Computed values

Formula & Case & Method & Remark & Integral adsorption energy per adsorbate at 6.5 nm⁻² (negative if bound) [eV] & Integral adsorption energy per adsorbate at 7.8 nm⁻² (negative if bound) [eV] & Integral adsorption energy per adsorbate at 9.1 nm⁻² (negative if bound) [eV] \\
\hline
adsorbed layer of CH$_3$ on Si-terminated NbSi$_2$(10-12) & 1.53 nm² cell & RPBE//rev-vdW-DF2 & not checked against measurements; the surface itself rearranges & -1.87 & -1.69 & -1.52 \\